Simulation summary

RPBE on r2SCAN geometries gives boron in place of an tungsten atom in amorphous WN (average over sites) (remark: not checked against measurements; a learned potential made the glass; only 2 sites gave a value; sites were chosen for an easy hop of the host's atom) an activation barrier for a jump into an adjacent vacant W site of 0.99 eV.
PBEsol on r2SCAN geometries gives Ge on W's site in amorphous W2N (mean over sites) (remark: not checked against measurements; a learned potential made the glass; some hops end in hardly any well; only 1 site gave a value; sites were chosen for an easy hop of the host's atom) an activation barrier for a jump into an adjacent vacant W site of 2.58 eV and a vacancy-assisted diffusion activation energy measured from the W self-diffusion value (difference of migration barriers, less the binding to the vacancy) of -0.70 eV.